Calculated properties

adsorbed Al(C2H5)3 on Al-terminated NiAl(100) / r2SCAN+rVV10//rev-vdW-DF2 (remark: the same calculation in rev-vdW-DF2 missed its lab check; some starts fell apart, so it may be short-lived) / E_ads (negative if bound): -1.70 eV / formation energy (reference species: Al(s), CH4(g), H2(g)): 3.18 eV
HCOOH on PF3-precovered Ru(0001) (2.9 PF3/nm²), surface cell area 1.02 nm² / optB88-vdW//rev-vdW-DF2 (remark: the same calculation in rev-vdW-DF2 missed its lab check on clean surfaces) / E_ads (negative if bound): -1.02 eV / adsorption energy penalty vs. the clean surface (positive = weaker binding): -0.16 eV
H2 on Ir(111) at an initial Cp coverage of 2.5 nm⁻², surface cell area 1.61 nm² / optB88-vdW//rev-vdW-DF2 (remark: the same calculation in rev-vdW-DF2 missed its lab check on clean surfaces) / E_ads (negative if bound): -0.14 eV
cyclo[C(CH2)CHCHCHCH] adsorbed on Rh(100) / RPBE//rev-vdW-DF2 (remark: the same calculation in rev-vdW-DF2 missed its lab check) / E_ads (negative if bound): -2.34 eV / E_form using CH4 gas and H2 gas as references: 6.10 eV
SiH4 adsorbed on Si-terminated NiSi2(111) precovered with 9.5 Cl per nm², 1.15 nm² cell / r2SCAN+rVV10//rev-vdW-DF2 (remark: the same calculation in rev-vdW-DF2 missed its lab check on clean surfaces; the surface itself rearranges) / E_ads (negative if bound): -0.18 eV / adsorption energy penalty vs. the clean surface (positive = weaker binding): 0.03 eV
SiH2I2 adsorbed on the Si-terminated NbSi2(10-12) surface pre-covered by 16.3 F nm⁻², surface cell area 1.53 nm² / rev-vdW-DF2 (remark: this method missed its lab check on clean surfaces; the surface itself rearranges; it may split as it lands; the layer has a lower arrangement that the search missed; may include a further rebuilding of the surface) / E_ads (negative if bound): -0.40 eV
Al(CH3)ClI* on Al-terminated D0₂₃ (tI16) ZrAl3(110) / RPBE//rev-vdW-DF2 (remark: the same calculation in rev-vdW-DF2 missed its lab check; some starts fell apart, so it may be short-lived) / E_ads (negative if bound): -1.13 eV / formation energy referenced to solid Al and gas-phase CH4, HCl, HI and H2: -2.45 eV
OH adsorbed on α-cristobalite SiO2(101) with 4.9 Cl per nm², coverage 0.61 per nm², intact / RPBE-D3//r2SCAN+rVV10 (remark: not checked against measurements; at best metastable, as a reacted form is lower in r2SCAN+rVV10) / adsorption energy E_ads (negative = exothermic): -0.34 eV
(CH3)2NNH2 on CH2CHCH2-precovered Mo(110) (2.7 CH2CHCH2/nm²), surface cell area 1.12 nm² / r2SCAN+rVV10//rev-vdW-DF2 (remark: the same calculation in rev-vdW-DF2 missed its lab check on clean surfaces) / E_ads (negative if bound): -1.11 eV / adsorption energy penalty vs. the clean surface (positive = weaker binding): 0.87 eV
Pt(MeCp)Me3 adsorbed on a free monolayer of WSe2, molecular adsorbate, areal density 0.66 nm⁻² / ωB97M-V//r2SCAN+rVV10 (remark: not checked against measurements) / adsorption energy E_ads (negative = exothermic): -0.70 eV
Si3H8(ads) on TiSi2(111) (C54 phase, Si-terminated, precovered with N(CH3)2 at 3.7 × 10¹⁴ cm⁻²), surface cell area 1.36 nm² / optB88-vdW//rev-vdW-DF2 (remark: the same calculation in rev-vdW-DF2 missed its lab check on clean surfaces; an adsorbed state may be short-lived; it may split as it lands) / E_ads (negative if bound): -0.58 eV
acetic acid adsorbed on bare InAs(110), coverage 0.64 per nm², intact / HSE06-D3//r2SCAN+rVV10 (remark: the same calculation in r2SCAN+rVV10 missed its lab check) / adsorption energy E_ads (negative = exothermic): -1.02 eV
SiCl4 adsorbed on the Si-terminated Mo3Si(110) surface pre-covered by 11.8 N nm⁻², surface cell area 1.35 nm² / optB88-vdW//rev-vdW-DF2 (remark: the same calculation in rev-vdW-DF2 missed its lab check on clean surfaces; the surface itself rearranges; the layer rearranges into a lower form than its reference; may include a further rebuilding of the surface) / E_ads (negative if bound): -0.64 eV / adsorption energy penalty vs. the clean surface (positive = weaker binding): -0.10 eV
Al(Me-amd)(C2H5)2 adsorbed on Al/Cu-terminated η2-CuAl(001) (axes b < c < a), Me-amd: N,N'-dimethylacetamidinate / rev-vdW-DF2 (remark: this method missed its lab check) / E_ads (negative if bound): -1.89 eV / formation energy ΔE_f with respect to solid aluminum and gaseous CH4, NH3 and H2: 4.25 eV
SiH2Cl2 on Si-terminated tetragonal WSi2(112) with 14.5 preadsorbed F atoms per nm², surface cell area 1.24 nm² / optB88-vdW//rev-vdW-DF2 (remark: the same calculation in rev-vdW-DF2 missed its lab check on clean surfaces; the surface itself rearranges; the layer rearranges into a lower form than its reference; the layer has a lower arrangement that the search missed; may include a further rebuilding of the surface) / E_ads (negative if bound): -0.47 eV / adsorption energy penalty vs. the clean surface (positive = weaker binding): -0.02 eV
MeOH adsorbed on AlN(10-10), with one NH2 on each top Al and one H on each top N, molecular adsorbate, areal density 1.08 nm⁻² / ωB97M-V//r2SCAN+rVV10 (remark: not checked against measurements) / adsorption energy E_ads (negative = exothermic): -0.53 eV
HCN adsorbed on (111)-oriented, Al/Sc-terminated Al3Sc after prior adsorption of 12.1 N atoms per nm², surface cell area 1.16 nm² / optB88-vdW//rev-vdW-DF2 (remark: the same calculation in rev-vdW-DF2 missed its lab check on clean surfaces; the surface itself rearranges; the layer has a lower arrangement that the search missed; may include a further rebuilding of the surface) / E_ads (negative if bound): -3.28 eV / adsorption energy penalty vs. the clean surface (positive = weaker binding): -1.48 eV
Al(N(CH3)2)3 adsorbed on Al-terminated RuAl(100) precovered with 1.9 dmbd per nm², 1.61 nm² cell, dmbd: 2,3-dimethylbutadiene / rev-vdW-DF2 (remark: this method missed its lab check on clean surfaces) / E_ads (negative if bound): -0.71 eV
Ni(iPr-amd)2 adsorbed on Ni/Si-terminated NiSi(010) (axes b < a < c), iPr-amd: N,N'-diisopropylacetamidinate / rev-vdW-DF2 (remark: this method missed its lab check; the surface itself rearranges) / E_ads (negative if bound): -3.66 eV / formation energy ΔE_f with respect to solid nickel and gaseous CH4, NH3 and H2: 11.33 eV
MoCl5 adsorption complex on clean Ta(110), molecular adsorbate, areal density 0.81 nm⁻² / rev-vdW-DF2 (remark: the same calculation in r2SCAN+rVV10 missed its lab check; at best metastable, as a reacted form is lower in r2SCAN+rVV10) / adsorption energy E_ads (negative = exothermic): -7.80 eV
MoF6 adsorbed on fluorinated anatase TiO2(101), with 5.2 terminal F and 5.2 bridging F per nm², coverage 0.86 per nm², intact / r2SCAN+rVV10 (remark: not checked against measurements) / adsorption energy E_ads (negative = exothermic): -0.32 eV
WOCl4(ads) on bare monoclinic-phase ZrO2(-111), molecular adsorbate, areal density 0.75 nm⁻² / rev-vdW-DF2//r2SCAN+rVV10 (remark: not checked against measurements; partly dissociated, with a bond stretched by over 18%) / adsorption energy E_ads (negative = exothermic): -2.67 eV
N2O on chlorinated monoclinic HfO2(-111) with 2.3 terminal and 6.9 bridging Cl per nm², molecular adsorbate, areal density 0.76 nm⁻² / RPBE-D3//r2SCAN+rVV10 (remark: not checked against measurements) / adsorption energy E_ads (negative = exothermic): -0.19 eV
Ta(NtBu)(NEt2)3 adsorbed on bare GaAs(110), molecular adsorbate, areal density 0.55 nm⁻² / r2SCAN+rVV10 (remark: this method missed its lab check) / adsorption energy E_ads (negative = exothermic): -1.49 eV